Simulation summary

rhombohedral Fe3MnZr2 in R-3m, no. 166 / r2SCAN / net magnetic moment μ: 1.18 μ_B/atom
triclinic Li4Mn3Ni3O12 in P-1, no. 2 / r2SCAN+U / ρ: 4.52 g/cm^3 / ΔE vs. competing phases: 46 meV atom⁻¹